r2SCAN + SOC predicts that hole carriers in orthorhombic LaGaOS2 (space group Pbcm) has a thermoelectric power at 900 K and a carrier density of 1e+18 cm⁻³ of 718 uV/K, a thermoelectric power at 900 K and a carrier density of 1e+19 cm⁻³ of 520 uV/K, a thermoelectric power at 900 K and a carrier density of 1e+20 cm⁻³ of 321 uV/K and a thermoelectric power at 900 K and a carrier density of 1e+21 cm⁻³ of 128 uV/K.
HSE06 + SOC gives mobile electrons in rock-salt tin monosulfide (space group Fm-3m) a thermoelectric power at 900 K and a carrier density of 1e+18 cm⁻³ of -16 uV/K, a thermoelectric power at 900 K and a carrier density of 1e+19 cm⁻³ of -41 uV/K, a thermoelectric power at 900 K and a carrier density of 1e+20 cm⁻³ of -142 uV/K and a thermoelectric power at 900 K and a carrier density of 1e+21 cm⁻³ of -75 uV/K.
HSE06 + SOC gives holes in La(SeO3)F (space group P21/m) a thermoelectric power at 900 K and a carrier density of 1e+18 cm⁻³ of 768 uV/K, a thermoelectric power at 900 K and a carrier density of 1e+19 cm⁻³ of 570 uV/K, a thermoelectric power at 900 K and a carrier density of 1e+20 cm⁻³ of 372 uV/K and a thermoelectric power at 900 K and a carrier density of 1e+21 cm⁻³ of 179 uV/K.
HSE06 + SOC gives holes in BeGeAsP (space group I212121) a thermoelectric power at 900 K and a carrier density of 1e+18 cm⁻³ of 629 uV/K, a thermoelectric power at 900 K and a carrier density of 1e+19 cm⁻³ of 433 uV/K, a thermoelectric power at 900 K and a carrier density of 1e+20 cm⁻³ of 247 uV/K and a thermoelectric power at 900 K and a carrier density of 1e+21 cm⁻³ of 101 uV/K.
HSE06 + SOC gives mobile electrons in monoclinic Zn2InAsO6 (space group C2/c) a thermoelectric power at 900 K and a carrier density of 1e+18 cm⁻³ of -465 uV/K, a thermoelectric power at 900 K and a carrier density of 1e+19 cm⁻³ of -271 uV/K and a thermoelectric power at 900 K and a carrier density of 1e+20 cm⁻³ of -106 uV/K.
r2SCAN + SOC gives mobile electrons in orthorhombic Sr3CaO4 (space group Cmmm) a thermoelectric power at 900 K and a carrier density of 1e+18 cm⁻³ of -663 uV/K, a thermoelectric power at 900 K and a carrier density of 1e+19 cm⁻³ of -465 uV/K, a thermoelectric power at 900 K and a carrier density of 1e+20 cm⁻³ of -271 uV/K and a thermoelectric power at 900 K and a carrier density of 1e+21 cm⁻³ of -105 uV/K.
r2SCAN + SOC gives hole carriers in tetragonal MgHg3Se4 (space group I-42m) (remark: The undoped crystal's own electrons and holes change the coefficient by 10 μV/K or more up to 10¹⁹ per cm³ at 600 K and up to 10²⁰ at 900 K, and the second set's often at heavier doping and lower temperature too. Those values, of which some even have their sign reversed, hang on the gap, and on giving electrons and holes the same relaxation time. r2SCAN usually makes a gap too narrow. HSE06 gives these bands a gap of 0.69 eV) a thermoelectric power at 900 K and a carrier density of 1e+18 cm⁻³ of -111 uV/K, a thermoelectric power at 900 K and a carrier density of 1e+19 cm⁻³ of 79 uV/K, a thermoelectric power at 900 K and a carrier density of 1e+20 cm⁻³ of 292 uV/K and a thermoelectric power at 900 K and a carrier density of 1e+21 cm⁻³ of 142 uV/K.
HSE06 + SOC predicts that hole carriers in M'-yttrium tantalate (space group P2/c) has a thermoelectric power at 900 K and a carrier density of 1e+18 cm⁻³ of 804 uV/K, a thermoelectric power at 900 K and a carrier density of 1e+19 cm⁻³ of 606 uV/K, a thermoelectric power at 900 K and a carrier density of 1e+20 cm⁻³ of 409 uV/K and a thermoelectric power at 900 K and a carrier density of 1e+21 cm⁻³ of 228 uV/K.
r2SCAN + SOC predicts that mobile electrons in tetragonal CsAs4F13 (space group I-4) has a thermoelectric power at 900 K and a carrier density of 1e+18 cm⁻³ of -731 uV/K, a thermoelectric power at 900 K and a carrier density of 1e+19 cm⁻³ of -533 uV/K, a thermoelectric power at 900 K and a carrier density of 1e+20 cm⁻³ of -334 uV/K and a thermoelectric power at 900 K and a carrier density of 1e+21 cm⁻³ of -130 uV/K.
HSE06 + SOC predicts that mobile electrons in cubic sodium bismuthide (Na3Bi) (space group Fm-3m) has a thermoelectric power at 900 K and a carrier density of 1e+18 cm⁻³ of -89 uV/K, a thermoelectric power at 900 K and a carrier density of 1e+19 cm⁻³ of -114 uV/K and a thermoelectric power at 900 K and a carrier density of 1e+20 cm⁻³ of -135 uV/K.
HSE06 + SOC predicts that mobile electrons in orthorhombic Bi2GeO5 (space group Cmc2_1) has a thermoelectric power at 900 K and a carrier density of 1e+18 cm⁻³ of -592 uV/K, a thermoelectric power at 900 K and a carrier density of 1e+19 cm⁻³ of -394 uV/K, a thermoelectric power at 900 K and a carrier density of 1e+20 cm⁻³ of -204 uV/K and a thermoelectric power at 900 K and a carrier density of 1e+21 cm⁻³ of -45 uV/K.
r2SCAN + SOC gives mobile electrons in barium tungstate-II (remark: The electrons are so heavy that they may hop rather than move in bands, which the calculation assumes) a thermoelectric power at 900 K and a carrier density of 1e+18 cm⁻³ of -765 uV/K, a thermoelectric power at 900 K and a carrier density of 1e+19 cm⁻³ of -566 uV/K, a thermoelectric power at 900 K and a carrier density of 1e+20 cm⁻³ of -368 uV/K and a thermoelectric power at 900 K and a carrier density of 1e+21 cm⁻³ of -167 uV/K.
r2SCAN + SOC gives mobile electrons in monoclinic Ba4Sn2O (space group P2_1/m) (remark: The undoped crystal's own electrons and holes change the coefficient by 10 μV/K or more up to 10²⁰ per cm³ at 300 K, up to 10²⁰ at 600 K and up to 10²¹ at 900 K, and the second set's often at heavier doping and lower temperature too. Those values hang on the overlap, and on giving electrons and holes the same relaxation time. r2SCAN can close a real gap. HSE06 gives these bands no gap) a thermoelectric power at 900 K and a carrier density of 1e+18 cm⁻³ of -22 uV/K, a thermoelectric power at 900 K and a carrier density of 1e+19 cm⁻³ of -24 uV/K, a thermoelectric power at 900 K and a carrier density of 1e+20 cm⁻³ of -41 uV/K and a thermoelectric power at 900 K and a carrier density of 1e+21 cm⁻³ of -81 uV/K.
HSE06 + SOC predicts that mobile electrons in orthorhombic RuSbP (space group Pmn2_1) has a thermoelectric power at 900 K and a carrier density of 1e+18 cm⁻³ of -76 uV/K, a thermoelectric power at 900 K and a carrier density of 1e+19 cm⁻³ of -368 uV/K, a thermoelectric power at 900 K and a carrier density of 1e+20 cm⁻³ of -272 uV/K and a thermoelectric power at 900 K and a carrier density of 1e+21 cm⁻³ of -116 uV/K.
HSE06 + SOC gives electrons in KC3O3 (space group Fddd) a thermoelectric power at 900 K and a carrier density of 1e+18 cm⁻³ of -796 uV/K, a thermoelectric power at 900 K and a carrier density of 1e+19 cm⁻³ of -598 uV/K, a thermoelectric power at 900 K and a carrier density of 1e+20 cm⁻³ of -400 uV/K and a thermoelectric power at 900 K and a carrier density of 1e+21 cm⁻³ of -202 uV/K.
r2SCAN + SOC predicts that electrons in BaSrTi2O6 (space group P4/mmm) has a thermoelectric power at 900 K and a carrier density of 1e+18 cm⁻³ of -761 uV/K, a thermoelectric power at 900 K and a carrier density of 1e+19 cm⁻³ of -563 uV/K, a thermoelectric power at 900 K and a carrier density of 1e+20 cm⁻³ of -366 uV/K and a thermoelectric power at 900 K and a carrier density of 1e+21 cm⁻³ of -176 uV/K.
HSE06 + SOC predicts that electrons in Y6PdBr10 (space group P-1) has a thermoelectric power at 900 K and a carrier density of 1e+18 cm⁻³ of -338 uV/K, a thermoelectric power at 900 K and a carrier density of 1e+19 cm⁻³ of -446 uV/K, a thermoelectric power at 900 K and a carrier density of 1e+20 cm⁻³ of -284 uV/K and a thermoelectric power at 900 K and a carrier density of 1e+21 cm⁻³ of -103 uV/K.
r2SCAN + SOC gives mobile electrons in trigonal Ca4V2O9 (space group P-3c1) (remark: The electrons are so heavy that they may hop rather than move in bands, which the calculation assumes) a thermoelectric power at 900 K and a carrier density of 1e+18 cm⁻³ of -866 uV/K, a thermoelectric power at 900 K and a carrier density of 1e+19 cm⁻³ of -668 uV/K, a thermoelectric power at 900 K and a carrier density of 1e+20 cm⁻³ of -469 uV/K and a thermoelectric power at 900 K and a carrier density of 1e+21 cm⁻³ of -270 uV/K.
r2SCAN + SOC predicts that hole carriers in hexagonal Mg8ZnN6 (space group P6_3/mcm) has a thermoelectric power at 900 K and a carrier density of 1e+18 cm⁻³ of 785 uV/K, a thermoelectric power at 900 K and a carrier density of 1e+19 cm⁻³ of 587 uV/K, a thermoelectric power at 900 K and a carrier density of 1e+20 cm⁻³ of 388 uV/K and a thermoelectric power at 900 K and a carrier density of 1e+21 cm⁻³ of 190 uV/K.
HSE06 + SOC gives mobile electrons in tetragonal CdZnS2 (space group P-4m2) a thermoelectric power at 900 K and a carrier density of 1e+18 cm⁻³ of -425 uV/K, a thermoelectric power at 900 K and a carrier density of 1e+19 cm⁻³ of -233 uV/K and a thermoelectric power at 900 K and a carrier density of 1e+20 cm⁻³ of -84 uV/K.
HSE06 + SOC predicts that hole carriers in triclinic Ge7Si25 (space group P1) has a thermoelectric power at 900 K and a carrier density of 1e+18 cm⁻³ of 581 uV/K, a thermoelectric power at 900 K and a carrier density of 1e+19 cm⁻³ of 425 uV/K, a thermoelectric power at 900 K and a carrier density of 1e+20 cm⁻³ of 237 uV/K and a thermoelectric power at 900 K and a carrier density of 1e+21 cm⁻³ of 87 uV/K.
r2SCAN + SOC gives hole carriers in trigonal AlGeP (space group P3m1) (remark: The undoped crystal's own electrons and holes change the coefficient by 10 μV/K or more up to 10¹⁸ per cm³ at 900 K, and the second set's often at heavier doping and lower temperature too. Those values hang on the gap, and on giving electrons and holes the same relaxation time. r2SCAN usually makes a gap too narrow. HSE06 gives these bands a gap of 1.20 eV) a thermoelectric power at 900 K and a carrier density of 1e+18 cm⁻³ of 444 uV/K, a thermoelectric power at 900 K and a carrier density of 1e+19 cm⁻³ of 387 uV/K, a thermoelectric power at 900 K and a carrier density of 1e+20 cm⁻³ of 209 uV/K and a thermoelectric power at 900 K and a carrier density of 1e+21 cm⁻³ of 62 uV/K.
HSE06 + SOC predicts that mobile electrons in rhombohedral MgPdF6 (space group R-3) (remark: The electrons are so heavy that they may hop rather than move in bands, which the calculation assumes) has a thermoelectric power at 900 K and a carrier density of 1e+18 cm⁻³ of -868 uV/K, a thermoelectric power at 900 K and a carrier density of 1e+19 cm⁻³ of -669 uV/K, a thermoelectric power at 900 K and a carrier density of 1e+20 cm⁻³ of -471 uV/K and a thermoelectric power at 900 K and a carrier density of 1e+21 cm⁻³ of -272 uV/K.
HSE06 + SOC predicts that mobile electrons in trigonal AlSiTe3 (space group P-31m) has a thermoelectric power at 900 K and a carrier density of 1e+18 cm⁻³ of -667 uV/K, a thermoelectric power at 900 K and a carrier density of 1e+19 cm⁻³ of -469 uV/K, a thermoelectric power at 900 K and a carrier density of 1e+20 cm⁻³ of -277 uV/K and a thermoelectric power at 900 K and a carrier density of 1e+21 cm⁻³ of -113 uV/K.
r2SCAN + SOC predicts that hole carriers in rhombohedral Zn3InAlO6 (space group R3m) has a thermoelectric power at 900 K and a carrier density of 1e+18 cm⁻³ of 747 uV/K, a thermoelectric power at 900 K and a carrier density of 1e+19 cm⁻³ of 549 uV/K, a thermoelectric power at 900 K and a carrier density of 1e+20 cm⁻³ of 352 uV/K and a thermoelectric power at 900 K and a carrier density of 1e+21 cm⁻³ of 166 uV/K.
HSE06 + SOC predicts that electrons in Rb3Sb2Br9 (space group P-3m1) has a thermoelectric power at 900 K and a carrier density of 1e+18 cm⁻³ of -668 uV/K, a thermoelectric power at 900 K and a carrier density of 1e+19 cm⁻³ of -470 uV/K, a thermoelectric power at 900 K and a carrier density of 1e+20 cm⁻³ of -272 uV/K and a thermoelectric power at 900 K and a carrier density of 1e+21 cm⁻³ of -78 uV/K.
r2SCAN + SOC gives hole carriers in tetragonal Hf3Ir5B2 (space group P4/mbm) (remark: The undoped crystal's own electrons and holes change the coefficient by 10 μV/K or more up to 10²¹ per cm³ at 300 K, up to 10²¹ at 600 K and up to 10²¹ at 900 K, and the second set's often at heavier doping and lower temperature too. Those values, of which some even have their sign reversed, hang on the overlap, and on giving electrons and holes the same relaxation time. r2SCAN can close a real gap. HSE06 gives these bands no gap) a thermoelectric power at 900 K and a carrier density of 1e+18 cm⁻³ of -4 uV/K, a thermoelectric power at 900 K and a carrier density of 1e+19 cm⁻³ of -4 uV/K, a thermoelectric power at 900 K and a carrier density of 1e+20 cm⁻³ of -4 uV/K and a thermoelectric power at 900 K and a carrier density of 1e+21 cm⁻³ of -5 uV/K.
HSE06 hybrid DFT predicts that mobile electrons in hexagonal DyCdGa (space group P-62m) has a thermoelectric power at 900 K and a carrier density of 1e+18 cm⁻³ of -22 uV/K, a thermoelectric power at 900 K and a carrier density of 1e+19 cm⁻³ of -22 uV/K, a thermoelectric power at 900 K and a carrier density of 1e+20 cm⁻³ of -24 uV/K and a thermoelectric power at 900 K and a carrier density of 1e+21 cm⁻³ of -34 uV/K.
r2SCAN + SOC predicts that mobile electrons in tetragonal Ta4Co5As5 (space group I-4) (remark: The undoped crystal's own electrons and holes change the coefficient by 10 μV/K or more up to 10¹⁸ per cm³ at 900 K, and the second set's often at heavier doping and lower temperature too. Those values hang on the gap, and on giving electrons and holes the same relaxation time. r2SCAN usually makes a gap too narrow. HSE06 gives these bands a gap of 1.81 eV) has a thermoelectric power at 900 K and a carrier density of 1e+18 cm⁻³ of -754 uV/K, a thermoelectric power at 900 K and a carrier density of 1e+19 cm⁻³ of -620 uV/K, a thermoelectric power at 900 K and a carrier density of 1e+20 cm⁻³ of -422 uV/K and a thermoelectric power at 900 K and a carrier density of 1e+21 cm⁻³ of -226 uV/K.
HSE06 + SOC predicts that mobile electrons in orthorhombic KSrNb2O6F (space group Immm) has a thermoelectric power at 900 K and a carrier density of 1e+18 cm⁻³ of -632 uV/K, a thermoelectric power at 900 K and a carrier density of 1e+19 cm⁻³ of -434 uV/K, a thermoelectric power at 900 K and a carrier density of 1e+20 cm⁻³ of -237 uV/K and a thermoelectric power at 900 K and a carrier density of 1e+21 cm⁻³ of -61 uV/K.
r2SCAN + SOC predicts that hole carriers in monoclinic lanthanum niobate (LaNbO4) (space group P2/c) has a thermoelectric power at 900 K and a carrier density of 1e+18 cm⁻³ of 801 uV/K, a thermoelectric power at 900 K and a carrier density of 1e+19 cm⁻³ of 603 uV/K, a thermoelectric power at 900 K and a carrier density of 1e+20 cm⁻³ of 405 uV/K and a thermoelectric power at 900 K and a carrier density of 1e+21 cm⁻³ of 216 uV/K.
r2SCAN + SOC gives mobile electrons in tetragonal Sr4CaF10 (space group I4/m) a thermoelectric power at 900 K and a carrier density of 1e+18 cm⁻³ of -556 uV/K, a thermoelectric power at 900 K and a carrier density of 1e+19 cm⁻³ of -359 uV/K and a thermoelectric power at 900 K and a carrier density of 1e+20 cm⁻³ of -174 uV/K.